First-principles data

At the PBE level, ZnMg2O3 (10-10) (P-3m1, No. 164) (5.2 Å thick layer) shows a computed minimum vertical band gap of 1.297 eV.
According to PET-OMat-S+D3(BJ) (machine-learned potential), Zr substituting for Nb (site 1 of 2) in KLiNb2O6 (C2) (1 in 6) has a ΔE_sub of -0.45 eV.